First-principles data

## Ta8Ag (space group I4/mmm), cadmium at the silver position (Cd_Ag), site fraction 1/5
r²SCAN results
cell parameter a: 9.708 Å
c: 3.439 Å
average distance from the impurity site to the 14 nearest atoms: 3.076 Å
ΔV/V (per-atom volumes): 0.342 %

## (001) PtNiZn3 surface (space group C2/c), 8.6 Å slab
r²SCAN results
computed band gap: 0.00 eV

## (101) La2Sb surface (space group P4/nmm), 16.4 Å slab
PBEsol results
work function φ: 2.63 eV

## In5P2Sb3 (space group Cm), neutral Sb-on-In antisite (site 3 of 5), 40-atom cell, from the pure elements
LDA results
remark: doubtful: it includes the strain energy of another functional's geometry
energy of formation: 1.36 eV

## (100) CaAl2Te4 surface (space group I422), 8.0 Å slab
sX-LDA results
computed direct band gap: 2.312 eV

## PbFCl-type CaHCl, selenium at the chlorine position (Se_Cl), site fraction 1/16
AM05 results
total spin moment m_s of the cell: 1 μ_B
maximum local spin moment: 0.600 μ_B

## SrHf3N4 (space group P63/mmc), phosphorus at the nitrogen position (P_N) (6-fold site), site fraction 1/24
HSE06 results
remark: doubtful: it includes the strain energy of another functional's geometry
substitutional energy: 2.68 eV

## ScBiTe3, 2D sheet
r2SCAN+D3(BJ)-ATM results
remark: doubtful
conduction band minimum below the vacuum level: 4.59 eV

## (11-20) RbScTe2 surface (space group P63/mmc), 8.5 Å slab
r2SCAN+D3(BJ) results
E_vac − E_VBM: 4.51 eV

## Cd3Zn2S5 (space group C2)
r²SCAN results
average volume per atom: 22.9 Å³ per atom

## Ir7Rh (space group Fm-3m), neutral rhodium vacancy (V_Rh), 32-atom supercell, Rh-rich conditions
mBEEF results
remark: doubtful: it includes the strain energy of another functional's geometry
energy of formation: 2.24 eV

## Ca2Pt3PdZn4 (space group P-4m2), lithium at the zinc position (Li_Zn) (site 2 of 3), site fraction 1/16
r2SCAN+D3(BJ) results
density of electronic states g(E) within roughly 0.4 eV on either side of the Fermi level: 0.291 states/eV per atom